{"formula": "ZrIr6Al5", "sg": "Cmmm, No. 65", "xc": "r2SCAN meta-GGA", "remark": "metallic, and in good metals electrons carry most of the heat", "K/G": 2.18, "longitudinal sound velocity vL [km s⁻¹]": 5.36, "transverse speed of sound [km s⁻¹]": 2.86, "vm [km s⁻¹]": 3.19, "Debye temp. [K]": 392, "κL,min [W/(m K)]": 1.0}
{"formula": "TiIrSi", "sg": "P-62m, No. 189", "xc": "r2SCAN meta-GGA", "ρλ figure of merit along the worst transport axis [×10⁻¹⁶ Ω m²]": 28.7}
{"formula": "Pd9PtAg2", "sg": "P4/mmm, No. 123", "xc": "r2SCAN meta-GGA", "electronic DOS at the Fermi energy [per eV per atom]": 1.14}
{"formula": "SrCu4Al2", "sg": "I4/mcm, No. 140", "xc": "r2SCAN meta-GGA", "interband ε2 at 3 eV": 12, "interband ε2 at 5 eV": 4.8}
{"formula": "La2Al2Se", "sg": "R-3m, No. 166", "xc": "r²SCAN+rVV10", "interband ε2 at 0.5 eV": 31, "interband ε2 at 0.75 eV": 28, "interband ε2 at 1 eV": 22, "interband ε2 at 1.25 eV": 18, "interband ε2 at 1.5 eV": 22, "interband ε2 at 2 eV": 13}
{"formula": "Li2BaSiSe4", "sg": "I-42m", "xc": "r²SCAN+rVV10", "electron effective mass in the ab plane [m_e]": 0.44, "electron m* (∥ c) [m_e]": 0.35}
{"formula": "La2Ag3", "sg": "I4/mmm, No. 139", "xc": "r2SCAN meta-GGA", "reflectance at 450 nm [%]": 49, "reflectance at 550 nm [%]": 55, "reflectance at 633 nm [%]": 58, "reflectance at 650 nm [%]": 58}
{"formula": "La3AsNS", "sg": "P21/m, No. 11", "xc": "r²SCAN+rVV10", "ħω_p [eV]": 2.18, "√⟨v_F²⟩ [×10⁵ m/s]": 3.70, "ρ0 × λ [×10⁻¹⁶ Ω m²]": 42.6, "minimum unscreened plasma frequency [eV]": 1.78, "maximum plasma frequency [eV]": 2.41, "ρ × λ (best axis) [×10⁻¹⁶ Ω m²]": 37.0}
{"formula": "MnIr6Al5", "sg": "Cmmm", "xc": "r2SCAN meta-GGA", "remark": "metallic, and in good metals electrons carry most of the heat", "K/G": 1.85, "longitudinal sound velocity vL [km s⁻¹]": 5.55, "transverse speed of sound [km s⁻¹]": 3.11, "vm [km s⁻¹]": 3.46, "Debye temp. [K]": 432, "κL,min [W/(m K)]": 1.2}
{"formula": "Al(OH)2Br·2H2O", "sg": "C2/c, No. 15", "xc": "r²SCAN+rVV10", "O–H nearest-neighbor distance [Å]": 0.96, "Al–O nearest-neighbor distance [Å]": 1.85, "H–Br nearest-neighbor distance [Å]": 2.30}
{"formula": "NdY2In3Se6", "sg": "C2/m", "xc": "r²SCAN+rVV10", "electron band mass [m_e]": 0.71}
{"formula": "barium thiosilicate", "sg": "P21/c, No. 14", "xc": "r²SCAN+rVV10 shifted to the HSE06 gap", "direct-transition absorption onset at α = 1 × 10⁴ cm⁻¹ [eV]": 4.17, "calculated absorption onset relative to the band gap [eV]": 0.14, "direct-transition absorption onset at α = 10 × 10⁴ cm⁻¹ [eV]": 4.61, "coefficient of direct absorption for 589 nm light [per μm]": 0.00, "ideal solar cell efficiency for a 0.5 μm thick absorber with direct absorption only [%]": 0.0}
{"formula": "YMgPtZn", "sg": "F-43m, No. 216", "xc": "r2SCAN meta-GGA", "density of states at the Fermi level with spin-orbit coupling [per eV per atom]": 0.50, "spin-orbit-corrected cohesive energy E_coh [eV/atom]": 3.81}
{"formula": "BaCoSi", "sg": "P4/nmm, No. 129", "xc": "r²SCAN+rVV10", "stiffness matrix element C11 [GPa]": 107, "stiffness matrix element C12 [GPa]": 17.7, "stiffness matrix element C13 [GPa]": 15.0, "stiffness matrix element C33 [GPa]": 33.8, "stiffness matrix element C44 [GPa]": 4.8, "stiffness matrix element C66 [GPa]": 52.2}
{"formula": "Bi2Fe2O7", "sg": "Fd-3m, No. 227", "xc": "r²SCAN+U", "⟨V_Bader⟩(Bi) [Å^3]": 16.4, "⟨V_Bader⟩(Fe) [Å^3]": 7.2, "⟨V_Bader⟩(O) [Å^3]": 12.5}
{"formula": "LaBi3Ti3O12", "sg": "Pc, No. 7", "xc": "r2SCAN meta-GGA", "volume per atom [A^3/atom]": 12.8}
{"formula": "ScInCrCl6", "sg": "C2, No. 5", "xc": "r²SCAN+U+rVV10", "local magnetic moment on Cr [Bohr magnetons]": 3.45}
{"formula": "VFeSi", "sg": "Pnma, No. 62", "xc": "r2SCAN meta-GGA", "stiffness matrix element C44 [GPa]": 117, "stiffness matrix element C55 [GPa]": 88.2, "stiffness matrix element C66 [GPa]": 164}
{"formula": "Ba2PdZnAl6", "sg": "R-3m, No. 166", "xc": "r2SCAN meta-GGA", "unscreened Drude plasma frequency ħω_p [eV]": 3.66, "lowest principal unscreened plasma frequency [eV]": 3.35, "lowest plasmon frequency [eV]": 11.34, "total solar absorptance of an opaque surface [%]": 42, "T_vis of a 10 nm film [%]": 17, "width of the energy range where the principal components of Re ε differ in sign [eV]": 0.00}
{"formula": "NaScB14", "sg": "Imma", "xc": "r2SCAN meta-GGA", "⟨V_Bader⟩(Na) [Å^3]": 7.7, "⟨V_Bader⟩(Sc) [Å^3]": 8.4, "⟨V_Bader⟩(B) [Å^3]": 8.2}
{"formula": "In2Cr2TiS6", "sg": "C2/m, No. 12", "xc": "r²SCAN shifted to the HSE06 gap", "refractive index at 23° from [001] at a wavelength of 589 nm": 3.95, "index of refraction at 589 nm along a principal axis tilted 20° from b": 4.34, "n(589 nm) at 3° from the a axis": 4.52}
{"formula": "HfZrAuC", "sg": "R3m, No. 160", "xc": "r2SCAN meta-GGA", "net magnetization [μB per atom]": 0.20}
{"formula": "Bi2TaO5F", "sg": "Pca21, No. 29", "xc": "HSE06 hybrid DFT", "calculated bandgap [eV]": 3.96}
{"formula": "Ti8Sn2C3N3", "sg": "P-3m1, No. 164", "xc": "r2SCAN meta-GGA", "CIE L*": 79, "a* value": 4, "CIE 1976 b* coordinate": 7, "chroma in the CIE L*a*b* colour space": 8}